| compound | functional | remark | log10 of the backward rate constant in s⁻¹ (300 °C, per site at unit coverages) |
|---|---|---|---|
| the reaction Mo(CH3)Cl3* + H* → MoCl3* + CH4* on Mo(110) | harmonic transition-state theory on r2SCAN+rVV10//rev-vdW-DF2 | the same calculation in rev-vdW-DF2 missed its lab check on barriers; probably too high; only an estimate, as no saddle converged; further bonds break past the saddle | 11.1 |